DFT results

ordered Sn$_{0.25}$Ge$_{0.75}$ (R3m) (-1% (11$\bar{2}$0) biaxial strain) was studied in PBE+D3(BJ), where its DOS within ~0.2 eV of E$_{F}$ equals 0.063 states/eV per atom, its strain energy equals 1.882 meV/atom and its average of the two in-plane principal stresses (tension taken as positive) equals -1.183 GPa. NbPtSe$_{4}$ (C2/m) was studied in vdW-DF2, where its DOS within ~0.2 eV of E$_{F}$ equals 0.638 states/eV per atom.